DFT results

Task: estimate the r2SCAN+U+rVV10 result for a (0001)-oriented surface of Rb3V2Br9 in P63/mmc (Rb-terminated, with 3 Br beneath).
Answer: on-site magnetic moment μ of the outermost V atoms 1.81 Bohr magnetons

Task: estimate the r2SCAN result for a (010)-oriented surface of Ca2MgRuO6 in P21/c (O-terminated, with O beneath).
Answer: on-site magnetic moment μ of the outermost Ru atoms 0.57 Bohr magnetons

Task: estimate the r2SCAN result for a (110)-oriented surface of antiperovskite Fe3RhN (terminated by half a plane of Fe, with FeRhN beneath).
Answer: on-site magnetic moment μ of the outermost Fe atoms 2.89 Bohr magnetons and on-site magnetic moment μ of the outermost Rh atoms 1.12 Bohr magnetons

Task: estimate the r2SCAN+rVV10 result for a (10-1)-oriented surface of Gd3CI3 in P21/m (terminated by 2 I, with Gd beneath).
Answer: on-site magnetic moment μ of the outermost Gd atoms 7.02 Bohr magnetons

Task: estimate the r2SCAN result for the (01-12) surface of Ba3Ru2IrO9 in R-3m (ending in half a plane of O over BaO).
Answer: on-site magnetic moment μ of the outermost Ru atoms 1.00 Bohr magnetons

Task: estimate the r2SCAN result for a (0001)-oriented surface of LaCrGe3 in P63/mmc (terminated by half a plane of Cr, with LaGe3 and Cr beneath).
Answer: on-site magnetic moment μ of the outermost Cr atoms 3.52 Bohr magnetons

Q: What does r2SCAN give for a (101)-oriented surface of manganese distannide in I4/mcm (Sn-terminated, with Mn beneath)?
A: The on-site magnetic moment μ of the outermost Mn atoms is 3.91 Bohr magnetons.

Q: What does r2SCAN give for a (101)-oriented surface of Fe5B3 in I4/mcm (terminated by half a plane of B, with Fe, B and Fe beneath)?
A: The on-site magnetic moment μ of the outermost Fe atoms is 2.78 Bohr magnetons.

Q: What does r2SCAN give for a (101)-oriented surface of Ce2NiGa10 in I4/mmm (Ga-terminated, with Ga, Ga, Ga and Ce beneath)?
A: The on-site magnetic moment μ of the outermost Ce atoms is 1.07 Bohr magnetons.

Task: estimate the r2SCAN result for a (112)-oriented surface of VFe2B4 in Immm (B-terminated, with FeB beneath).
Answer: on-site magnetic moment μ of the outermost Fe atoms 2.29 Bohr magnetons

Q: What does r2SCAN+rVV10 give for a (31-3)-oriented surface of CrAsS4 in C2/m (terminated by S (out of CrAsS4), with CrAsS3 (out of CrAsS4) and CrAsS4 beneath)?
A: The on-site magnetic moment μ of the outermost Cr atoms is 0.83 Bohr magnetons.

Q: What does r2SCAN+rVV10 give for a (011)-oriented surface of CeYbSe3 in Cmcm (Se-terminated, with Se, Se and Ce2Yb2 beneath)?
A: The on-site magnetic moment μ of the outermost Ce atoms is 0.62 Bohr magnetons and the on-site magnetic moment μ of the outermost Yb atoms is 0.53 Bohr magnetons.

Task: estimate the r2SCAN result for a (001)-oriented surface of BaCoN3 in C2/m (N-terminated, with N beneath).
Answer: on-site magnetic moment μ of the outermost Co atoms 1.05 Bohr magnetons

Task: estimate the r2SCAN result for a (0001)-oriented surface of NiNb4S8 in P63/mmc (terminated by half a plane of Ni, with 4 S beneath).
Answer: on-site magnetic moment μ of the outermost Ni atoms 0.88 Bohr magnetons

Task: estimate the r2SCAN result for a (001)-oriented surface of Sr2FeO4 in I4/mmm (O-terminated, with Sr beneath).
Answer: on-site magnetic moment μ of the outermost Fe atoms 3.07 Bohr magnetons

Q: What does r2SCAN give for a (100)-oriented surface of FeRh2Se4 in C2/m (terminated by half a plane of Fe, with 2 Se beneath)?
A: The on-site magnetic moment μ of the outermost Fe atoms is 3.18 Bohr magnetons.